{"compound": "ordered Si3Sn0.5Ge1.5C", "space_group": "Fmm2", "method": "optB86b-vdW", "remark": "doubtful: it includes the strain energy of another functional's geometry", "energy relative to the composition-weighted average of Si2CGe and Si2SnGe in their Fmm2 forms [meV atom⁻¹]": -4.648}